Computed values

LaMgZnGe2 (I-4m2) by r2SCAN => number of electrons in occupied 5d states per La atom 2.3, E_F-referenced center of mass of the occupied La 5d partial DOS -2.46 eV, number of electrons in occupied 4f states per La atom 0.2, E_F-referenced center of mass of the occupied La 4f partial DOS -1.45 eV, number of electrons in occupied 3d states per Zn atom 10, E_F-referenced center of mass of the occupied Zn 3d partial DOS -7.61 eV
La₈PdAl₂ (No. 12) by r2SCAN => number of electrons in occupied 5d states per La atom 2.3, E_F-referenced center of mass of the occupied La 5d partial DOS -1.28 eV, number of electrons in occupied 4f states per La atom 0.1, E_F-referenced center of mass of the occupied La 4f partial DOS -0.97 eV, number of electrons in occupied 4d states per Pd atom 9.2, E_F-referenced center of mass of the occupied Pd 4d partial DOS -3.50 eV
La₃RuTe₂ (No. 139) by r2SCAN+rVV10 => number of electrons in occupied 5s states per Te atom 1.6, E_F-referenced center of mass of the occupied Te 5s partial DOS -11.70 eV, number of electrons in occupied 5p states per Te atom 4.5, E_F-referenced center of mass of the occupied Te 5p partial DOS -3.41 eV
ordered Hf₀.₅Zr₀.₅Ge (No. 166) by r2SCAN => number of electrons in occupied 5d states per Hf atom 3.0, E_F-referenced center of mass of the occupied Hf 5d partial DOS -2.70 eV, number of electrons in occupied 4d states per Zr atom 3.0, E_F-referenced center of mass of the occupied Zr 4d partial DOS -2.49 eV, number of electrons in occupied 4s states per Ge atom 1.3, E_F-referenced center of mass of the occupied Ge 4s partial DOS -8.82 eV
La2Pd3InAl4 (P-4m2) by r2SCAN => number of electrons in occupied 5d states per La atom 2.1, E_F-referenced center of mass of the occupied La 5d partial DOS -2.10 eV, number of electrons in occupied 4f states per La atom 0.1, E_F-referenced center of mass of the occupied La 4f partial DOS -1.66 eV, number of electrons in occupied 4d states per Pd atom 9.3, E_F-referenced center of mass of the occupied Pd 4d partial DOS -3.46 eV
YScPtAu (No. 216) by r2SCAN => number of electrons in occupied 5d states per Au atom 9.6, E_F-referenced center of mass of the occupied Au 5d partial DOS -5.30 eV
Y₂PdPt₄Al₃ (No. 115) by r2SCAN => number of electrons in occupied 4d states per Y atom 1.9, E_F-referenced center of mass of the occupied Y 4d partial DOS -2.92 eV, number of electrons in occupied 4d states per Pd atom 9.3, E_F-referenced center of mass of the occupied Pd 4d partial DOS -3.10 eV, number of electrons in occupied 5d states per Pt atom 9.0, E_F-referenced center of mass of the occupied Pt 5d partial DOS -3.90 eV
Zr₄CoIr (No. 97) by r2SCAN => number of electrons in occupied 4d states per Zr atom 3.1, E_F-referenced center of mass of the occupied Zr 4d partial DOS -1.83 eV, number of electrons in occupied 3d states per Co atom 7.8, E_F-referenced center of mass of the occupied Co 3d partial DOS -1.97 eV, number of electrons in occupied 5d states per Ir atom 7.9, E_F-referenced center of mass of the occupied Ir 5d partial DOS -3.56 eV
Pb₄ZrSb₃O₁₃ (No. 160) by r2SCAN => number of electrons in occupied 6s states per Pb atom 1.8, E_F-referenced center of mass of the occupied Pb 6s partial DOS -8.47 eV, number of electrons in occupied 6p states per Pb atom 1.0, E_F-referenced center of mass of the occupied Pb 6p partial DOS -5.71 eV, number of electrons in occupied 4d states per Zr atom 1.7, E_F-referenced center of mass of the occupied Zr 4d partial DOS -6.44 eV
La2Pd5Pt5 (Pmmm) by r2SCAN => number of electrons in occupied 5d states per La atom 1.9, E_F-referenced center of mass of the occupied La 5d partial DOS -3.10 eV, number of electrons in occupied 4f states per La atom 0.2, E_F-referenced center of mass of the occupied La 4f partial DOS -2.25 eV, number of electrons in occupied 4d states per Pd atom 9.2, E_F-referenced center of mass of the occupied Pd 4d partial DOS -2.89 eV
Ba₂MgAl₃Ge₄ (No. 115) by r2SCAN => number of electrons in occupied 4p states per Ge atom 3.4, E_F-referenced center of mass of the occupied Ge 4p partial DOS -3.02 eV
Ba2AgZn6Al (C2/m) by r2SCAN => number of electrons in occupied 3p states per Al atom 3.7, E_F-referenced center of mass of the occupied Al 3p partial DOS -2.60 eV
Au₂Al₂Bi (No. 139) by r2SCAN => number of electrons in occupied 5d states per Au atom 9.6, E_F-referenced center of mass of the occupied Au 5d partial DOS -5.75 eV, number of electrons in occupied 3p states per Al atom 2.2, E_F-referenced center of mass of the occupied Al 3p partial DOS -4.60 eV, number of electrons in occupied 6s states per Bi atom 1.9, E_F-referenced center of mass of the occupied Bi 6s partial DOS -10.75 eV
Sc₆Rh₅In (No. 71) by r2SCAN => number of electrons in occupied 3d states per Sc atom 1.8, E_F-referenced center of mass of the occupied Sc 3d partial DOS -2.44 eV, number of electrons in occupied 4d states per Rh atom 8.4, E_F-referenced center of mass of the occupied Rh 4d partial DOS -2.78 eV, number of electrons in occupied 5s states per In atom 1.2, E_F-referenced center of mass of the occupied In 5s partial DOS -6.43 eV
PrAsSe (P4/nmm) by r2SCAN => number of electrons in occupied 5d states per Pr atom 2.0, number of electrons in occupied 4s states per As atom 1.7, E_F-referenced center of mass of the occupied As 4s partial DOS -10.19 eV, number of electrons in occupied 4p states per As atom 3.4, E_F-referenced center of mass of the occupied As 4p partial DOS -2.34 eV, number of electrons in occupied 4p states per Se atom 4.6
AgHg₃Cl₈ (No. 2) by r2SCAN+rVV10 => number of electrons in occupied 4d states per Ag atom 9.5, occupied Ag 4d band center relative to the valence band maximum -3.16 eV, number of electrons in occupied 5d states per Hg atom 9.9, occupied Hg 5d band center relative to the valence band maximum -5.63 eV, number of electrons in occupied 3p states per Cl atom 5.5, occupied Cl 3p band center relative to the valence band maximum -2.18 eV
C₁₄H₁₉N₃O₃ (No. 4) by r2SCAN+rVV10 => number of electrons in occupied 2p states per N atom 3.9, occupied N 2p band center relative to the valence band maximum -5.42 eV
monoclinic FeAsO4 (P21/c) by r2SCAN+U => number of electrons in occupied 2p states per O atom 5.1, occupied O 2p band center relative to the valence band maximum -2.48 eV
C6H16N6O10Zn (C2/c) by r2SCAN+rVV10 => number of electrons in occupied 3d states per Zn atom 10, occupied Zn 3d band center relative to the valence band maximum -3.78 eV, number of electrons in occupied 2p states per C atom 1.8, occupied C 2p band center relative to the valence band maximum -6.14 eV, number of electrons in occupied 2p states per O atom 4.8, occupied O 2p band center relative to the valence band maximum -3.44 eV
Cs₆UO₆ (No. 148) by r2SCAN+rVV10 => number of electrons in occupied 2p states per O atom 5.0, occupied O 2p band center relative to the valence band maximum -1.24 eV
Sr3NiInO6 (P21/c) by r2SCAN+U => number of electrons in occupied 2p states per O atom 5.2, occupied O 2p band center relative to the valence band maximum -2.22 eV
Li₂CrF₆ (No. 14) by r2SCAN+U => number of electrons in occupied 3d states per Cr atom 3.6, occupied Cr 3d band center relative to the valence band maximum -3.29 eV, number of electrons in occupied 2p states per F atom 5.6, occupied F 2p band center relative to the valence band maximum -3.02 eV
Ca2Co5Si4 (Fmmm) by r2SCAN => number of electrons in occupied 3d states per Co atom 8.1, E_F-referenced center of mass of the occupied Co 3d partial DOS -2.15 eV, number of electrons in occupied 3p states per Si atom 3.1, E_F-referenced center of mass of the occupied Si 3p partial DOS -3.83 eV
K5SbO4F2 (Amm2) by r2SCAN => number of electrons in occupied 3p states per K atom 6.0, occupied K 3p band center relative to the valence band maximum -11.30 eV, number of electrons in occupied 5s states per Sb atom 0.7, occupied Sb 5s band center relative to the valence band maximum -5.96 eV, number of electrons in occupied 5p states per Sb atom 1.2, occupied Sb 5p band center relative to the valence band maximum -2.62 eV